compound & space group & case & functional & remark & result \\
\hline
CsLa$_2$ThSb$_2$Te$_2$ & R$\bar{3}$m, no. 166 & - & r2SCAN+rVV10 & - & net moment 0.0 μB/atom \\
Ba3In2O6 & I4/mmm & neutral In vacancy & r²SCAN & - & change of the net moment by a vacancy 1 μB \\
MgV$_{10}$Cu$_7$ & C2/m, no. 12 & - & r²SCAN & - & calculated band gap 0.0 eV \\
Ga$_8$SbBr$_8$Cl$_7$ & P1, no. 1 & - & rev-vdW-DF2 & - & density 3.65 g/cm³ \\
Ti$_2$Fe$_4$SnSi & P4/mmm, no. 123 & (211) slab & r²SCAN & may be polar & surface energy 2.2 J/m2 \\
RbSc$_4$TaB$_8$O$_2$ & R$\bar{3}$m, no. 166 & - & r2SCAN+rVV10 & - & net moment 0.0 μB/atom \\
La2Co14B & P42/mnm & elements: metals & r²SCAN & - & energy of the cheapest swap of two unlike atoms 1.56 eV \\
ordered ZnTe$_{0.8}$Se$_{0.2}$ & I$\bar{4}$, no. 82 & Sb substitutional on Te (SbTe) & the study of a defect (r2SCAN, along one configuration coordinate) & - & room-temperature width of the acceptor's emission band 0.19 eV \\
Ir$_4$Cu$_2$Ga$_9$ & P$\bar{4}$c2, no. 116 & - & r²SCAN & - & density 10.80 g/cm³; energy above competing phases 118 meV/atom; cohesive energy 4.42 eV/atom; states at Fermi level 0.25 per eV per atom \\
Mn$_2$CoSn$_3$ & Cmmm, no. 65 & - & r²SCAN & - & density 7.54 g/cm³; energy above competing phases 78 meV/atom; cohesive energy 3.53 eV/atom; states at Fermi level 0.61 per eV per atom \\
RbSrSb & P4/nmm, no. 129 & - & r2SCAN+rVV10 & - & volume 45 Å³/atom \\
PbSn$_3$O$_8$ & Cmmm, no. 65 & - & HSE06 & - & calculated band gap 1.8 eV \\